Rh$_3$CuNi$_4$ (Cmmm, #65); PBEsol+DMFT; max. long-lived d moment (PM state) 0.223 μB; largest equal-time local magnetic moment of any d shell 1.272 μB; quasiparticle mass enhancement 1.581